Simulation summary

Q: What does a mean-field microkinetic model on r2SCAN+rVV10//rev-vdW-DF2 (worse than guessing on published processes) give for thermal ALD of Ir on Ir(111) from Ir(EtCp)(CO)2, then N2O (doses: 10 Pa for 2 s then 100 Pa for 10 s, with 5 s purges) (remark: this model missed its lab check; the precursor already loosens a ligand as it lands; the model has no sink for the precursor's carbon, so any that stays limits growth; no growth of Ir, with solid C favoured; that may be false, as this functional puts deposition too far uphill)?
A: The net Ir deposition per ALD cycle at 100 °C is 0.00 atoms/nm² and the net Ir deposition per ALD cycle at 200 °C is 0.00 atoms/nm².

Q: What does a mean-field microkinetic model on rev-vdW-DF2 (worse than guessing on published processes) give for thermal atomic layer deposition of IrSi from sequential IrCl3 and Si2H6 pulses on the silicon-terminated IrSi(011) surface (lattice parameters b < a < c) (doses: 10 Pa for 2 s then 100 Pa for 10 s, with 5 s purges) (remark: this model missed its lab check; growth from the precursor alone may be false; some by-products' volatility is assumed; saturation is unsure, as dense layers rebuild the surface; self-limited growth, off the film's composition; growth may be false, as a reactant would probably just condense)?
A: The net Ir deposition per ALD cycle at 100 °C is 5.3 atoms/nm² and the net Si deposition per ALD cycle at 100 °C is 1.1 atoms/nm².